DD-RSH-CAM gives interstitial H in Ga7AlAs8 in F-43m (an ordered alloy) a d$_{min}$(H–As), q = +1 of 1.53 angstrom and a d$_{min}$(H–Al), q = -1 of 1.72 angstrom.
DD-RSH-CAM predicts that a hydrogen interstitial defect (H$_\text{i}$) in ordered AlSb$_{0.75}$As$_{0.25}$ in P$\bar{4}$3m, no. 215 (atomically ordered alloy) has a d$_{min}$(H–As), q = +1 of 1.57 angstrom and a d$_{min}$(H–Al), q = -1 of 1.83 angstrom.